Simulation summary

| crystal | system | method | remark | result |
|---|---|---|---|---|
| fluorinated monoclinic HfO₂(-111) with 18.3 × 10¹⁴ F atoms/cm² | one impact of a neutral 25 eV Kr atom, vertical incidence, aimed 0.1 Å from the highest Hf, line passing 0.54 Å from an F at z = +1.8 Å and 0.10 Å from an Hf at z = 0 (z up from the top), slab 0 K, depth below the host's top atom, negative above | r²SCAN molecular dynamics | one trajectory, not a mean | distance from the projectile to the nearest atom at 91.4 fs 2.55 Å; distance from the projectile to the nearest atom at 125.5 fs 2.22 Å; distance from the projectile to the nearest atom at 156.8 fs 2.74 Å; distance from the projectile to the nearest atom at 210.2 fs 3.49 Å; distance from the projectile to the nearest atom at 237.2 fs 3.74 Å |
| Si(100)-2×1 fully covered by Br-Si-Si-Br dimers | one impact of a neutral 50 eV Ar atom, normal incidence, impact parameter 0.93 Å to Br (2.1 Å above the top) and 0.70 Å to Si (at the top), slab at 0 K, depths below the host's highest atom, negative above it | r²SCAN molecular dynamics | one trajectory, not a mean | distance from the projectile to the nearest atom at 24.2 fs 1.69 Å; distance from the projectile to the nearest atom at 30.1 fs 2.42 Å; distance from the projectile to the nearest atom at 47.4 fs 2.05 Å; distance from the projectile to the nearest atom at 105.5 fs 2.44 Å; distance from the projectile to the nearest atom at 183.4 fs 2.89 Å; distance from the projectile to the nearest atom at 255.1 fs 4.04 Å |